Computed values

[r²SCAN] SrAl2Ge2O8 (P-3), (11-20) surface, 8.0 Å film: ionization potential = 5.91 eV
[TM] SrH2PbO2Br2 (Cm), (010) surface, 10.1 Å film: ionization potential = 5.51 eV
[r²SCAN+D3(BJ)-ATM+SOC] SnTeS4 (C2/m), nanosheet, 1 layer: ionization potential = 6.05 eV
[r²SCAN+rVV10] Pb5SnS6 (0 1 0) surface (C2/m), 18.7 Å film: ionization potential = 3.98 eV
[GGA-PBEsol] InGa2P2Sb (Cm), (010) surface, 6.2 Å film: ionization potential = 5.12 eV
[rVV10] CdHgAsBr (Pmma), sheet, 1 layer: ionization potential = 5.72 eV
[r²SCAN+SOC] Ga2AlP2Sb (1 0 0) surface (Imm2), 8.0 Å film: ionization potential = 5.43 eV
[HSE] InCu3O2 (0 1 0) surface (Cmce), 11.0 Å film: ionization potential = 5.11 eV